DFT results

DFT (PBEsol) predicts that orthorhombic BaSrBi2O5 in Pnma has a volume per atom of 20.1 A^3/atom.